Calculated properties

Task: estimate the r2SCAN meta-GGA result for Zr2Ni6Zn in P-3m1.
Answer: σ$_{abs}$/V for a small spherical nanoparticle in water at λ = 400–700 nm 14 μm²/μm³ and σ$_{abs}$/V for a small spherical nanoparticle in water at λ = 700–1350 nm 3.9 μm²/μm³

Q: What does r2SCAN meta-GGA give for monoclinic Ni$_2$S in #15?
A: The σ$_{abs}$/V for a small spherical nanoparticle in water at λ = 400–700 nm is 18 μm²/μm³ and the σ$_{abs}$/V for a small spherical nanoparticle in water at λ = 700–1350 nm is 6.1 μm²/μm³.

Q: What does r2SCAN meta-GGA give for tetragonal ordered LaMg$_{0.5}$Zn$_{1.5}$Ga$_2$ in #115?
A: The σ$_{abs}$/V for a small spherical nanoparticle in water at λ = 400–700 nm is 13 μm²/μm³ and the σ$_{abs}$/V for a small spherical nanoparticle in water at λ = 700–1350 nm is 5.2 μm²/μm³.

Task: estimate the r2SCAN meta-GGA result for tetragonal VCuAu$_2$ in #123.
Answer: σ$_{abs}$/V for a small spherical nanoparticle in water at λ = 400–700 nm 15 μm²/μm³ and σ$_{abs}$/V for a small spherical nanoparticle in water at λ = 700–1350 nm 4.3 μm²/μm³

Q: What does r2SCAN meta-GGA give for trigonal Y$_2$NiGa$_3$ in #156?
A: The σ$_{abs}$/V for a small spherical nanoparticle in water at λ = 400–700 nm is 17 μm²/μm³ and the σ$_{abs}$/V for a small spherical nanoparticle in water at λ = 700–1350 nm is 5.5 μm²/μm³.

Task: estimate the r2SCAN meta-GGA result for ErCo2Si2 in I4/mmm.
Answer: σ$_{abs}$/V for a small spherical nanoparticle in water at λ = 400–700 nm 18 μm²/μm³ and σ$_{abs}$/V for a small spherical nanoparticle in water at λ = 700–1350 nm 6.7 μm²/μm³

Q: What does r2SCAN meta-GGA give for orthorhombic ScRu$_3$Ga$_4$ in #51?
A: The σ$_{abs}$/V for a small spherical nanoparticle in water at λ = 400–700 nm is 16 μm²/μm³ and the σ$_{abs}$/V for a small spherical nanoparticle in water at λ = 700–1350 nm is 5.4 μm²/μm³.

Q: What does r2SCAN meta-GGA give for tetragonal HfRu$_2$IrB in #123?
A: The σ$_{abs}$/V for a small spherical nanoparticle in water at λ = 400–700 nm is 5.4 μm²/μm³ and the σ$_{abs}$/V for a small spherical nanoparticle in water at λ = 700–1350 nm is 5.1 μm²/μm³.